DFT results

With r2SCAN+rVV10, we obtain for SiF₄ on β-Si₃N₄(0001) with surface coverages of 6.0 NH₂/nm² and 6.0 NH/nm² (adsorbed without dissociation, 0.67/nm²) an energy cost of deforming the surface to its adsorbed geometry of 0.54 eV, an E(adsorbate in adsorbed geometry) − E(relaxed free adsorbate) of 2.55 eV, an interaction energy between the deformed adsorbate and the deformed surface of -3.89 eV, a dispersion component of the adsorption energy from the nonlocal correlation functional of -0.26 eV, an adsorption-induced change in zero-point energy of 0.02 eV and a maximum adsorbate vibrational wavenumber (harmonic approximation) of 927 cm^-1.
Calculations on SnF4 adsorbed on α-cristobalite SiO2(101) with 4.9 single silanols per nm² (coverage 0.61 per nm², intact) with r2SCAN+rVV10 yield an energy cost of deforming the surface to its adsorbed geometry of 0.46 eV, an E(adsorbate in adsorbed geometry) − E(relaxed free adsorbate) of 0.82 eV, an interaction energy between the deformed adsorbate and the deformed surface of -3.00 eV, a dispersion component of the adsorption energy from the nonlocal correlation functional of -0.24 eV, an adsorption-induced change in zero-point energy of 0.04 eV and a maximum adsorbate vibrational wavenumber (harmonic approximation) of 675 cm^-1.
Calculations on InCp adsorbed on hydroxylated bixbyite In2O3(111), with 3.4 bridging OH per nm² (coverage 0.56 per nm², intact) with r2SCAN+rVV10 yield an energy cost of deforming the surface to its adsorbed geometry of 0.13 eV, an E(adsorbate in adsorbed geometry) − E(relaxed free adsorbate) of 0.01 eV, an interaction energy between the deformed adsorbate and the deformed surface of -1.15 eV and a dispersion component of the adsorption energy from the nonlocal correlation functional of -0.48 eV.
With r2SCAN+rVV10, we obtain for ZnEt2 adsorbed on aminated monoclinic HfO2(001), with 3.8 bridging NH2 and 3.8 bridging OH per nm² (adsorbed without dissociation, 0.95/nm²) (remark: the surface is metastable, as it has a lower form) an energy cost of deforming the surface to its adsorbed geometry of 0.08 eV, an E(adsorbate in adsorbed geometry) − E(relaxed free adsorbate) of 0.18 eV, an interaction energy between the deformed adsorbate and the deformed surface of -1.39 eV and a dispersion component of the adsorption energy from the nonlocal correlation functional of -0.53 eV.
Calculations on SiHMe3 adsorbed on hydroxylated anatase TiO2(001), with 4.7 terminal OH per nm² (adsorbed without dissociation, 0.78/nm²) with r2SCAN+rVV10 (remark: the real surface's reconstruction is left out) yield an energy cost of deforming the surface to its adsorbed geometry of 0.01 eV, an E(adsorbate in adsorbed geometry) − E(relaxed free adsorbate) of 0.01 eV, an interaction energy between the deformed adsorbate and the deformed surface of -0.50 eV and a dispersion component of the adsorption energy from the nonlocal correlation functional of -0.28 eV.
With r2SCAN+rVV10, we obtain for Zr(NMe2)4 adsorbed on bare Si0.5Ge0.5(100), with buckled dimers (p(2×2)) (coverage 0.82 per nm², intact) (remark: one random arrangement of the alloy) an energy cost of deforming the surface to its adsorbed geometry of 0.81 eV, an E(adsorbate in adsorbed geometry) − E(relaxed free adsorbate) of 2.81 eV, an interaction energy between the deformed adsorbate and the deformed surface of -7.86 eV and a dispersion component of the adsorption energy from the nonlocal correlation functional of -0.88 eV.
Calculations on hexafluorobutadiene adsorbed on amorphous Al2O3 with 7.2 F per nm² (adsorbed without dissociation, 0.90/nm²) with r2SCAN+rVV10 (remark: one small patch, and a learned potential made the glass; the surface is metastable, as it has a lower form) yield an energy cost of deforming the surface to its adsorbed geometry of 0.17 eV, an E(adsorbate in adsorbed geometry) − E(relaxed free adsorbate) of 0.09 eV, an interaction energy between the deformed adsorbate and the deformed surface of -1.22 eV and a dispersion component of the adsorption energy from the nonlocal correlation functional of -0.38 eV.
Calculations on EtSH adsorbed on bare Si(100), with buckled dimers (p(2×2)) (adsorbed without dissociation, 0.85/nm²) with r2SCAN+rVV10 (remark: at best metastable, as a reacted form is lower in r2SCAN+rVV10) yield an energy cost of deforming the surface to its adsorbed geometry of 0.20 eV, an E(adsorbate in adsorbed geometry) − E(relaxed free adsorbate) of 0.02 eV, an interaction energy between the deformed adsorbate and the deformed surface of -1.64 eV and a dispersion component of the adsorption energy from the nonlocal correlation functional of -0.27 eV.
Calculations on aniline adsorbed on bare β-Ga2O3(010) (adsorbed without dissociation, 0.73/nm²) with r2SCAN+rVV10 (remark: the surface is metastable, as it has a lower form) yield an energy cost of deforming the surface to its adsorbed geometry of 0.53 eV, an E(adsorbate in adsorbed geometry) − E(relaxed free adsorbate) of 0.42 eV, an interaction energy between the deformed adsorbate and the deformed surface of -3.26 eV and a dispersion component of the adsorption energy from the nonlocal correlation functional of -0.45 eV.
With r2SCAN+rVV10, we obtain for SiMe3(OH) adsorbed on Ru(0001), with a quarter layer of O in hcp hollows (2×2) (coverage 0.99 per nm², intact) an energy cost of deforming the surface to its adsorbed geometry of 0.05 eV, an E(adsorbate in adsorbed geometry) − E(relaxed free adsorbate) of 0.08 eV, an interaction energy between the deformed adsorbate and the deformed surface of -1.46 eV and a dispersion component of the adsorption energy from the nonlocal correlation functional of -0.48 eV.
Calculations on benzotriazole adsorbed on bare Ge(100), with buckled dimers (p(2×2)) (adsorbed without dissociation, 0.78/nm²) with r2SCAN+rVV10 yield an energy cost of deforming the surface to its adsorbed geometry of 0.14 eV, an E(adsorbate in adsorbed geometry) − E(relaxed free adsorbate) of 0.10 eV, an interaction energy between the deformed adsorbate and the deformed surface of -1.70 eV and a dispersion component of the adsorption energy from the nonlocal correlation functional of -0.36 eV.